(11-20)-oriented rhombohedral InGdN2 surface (space group R-3m, #166), t_film = 3.5 Å / r2SCAN / E_vac − E_CBM: 3.17 eV